With PET-OMAD-S (machine-learned potential), we obtain for SrB2C2 (I4/mcm) a cell volume per atom of 11.6 Å³ per atom.
With HSEsol, we obtain for AsH (Cm) a calculated E_g^dir of 0.911 eV.
Calculations on Fe2Pt3Ni (C2/m) with N12 yield a D(E) averaged from about 0.2 eV below to about 0.2 eV above E_F of 0.949 states/eV per atom, a DOS spin polarization near E_F of -53.87 % and a maximum site-projected spin moment of 2.829 μB.
Calculations on CoSnCl5F (P1) with GGA-PBEsol yield a G_VRH of 20.52 GPa, a Hill-averaged Young's modulus of 50.59 GPa, a highest Gamma-point phonon wavenumber of the calculated cell of 385.0 cm⁻¹, a maximum site-projected spin moment of 2.436 μB, a mixing energy relative to CoSnF6 and CoSnCl6 in the R-3 structure of 31.75 meV atom⁻¹ and a ν (Hill average) of 0.232.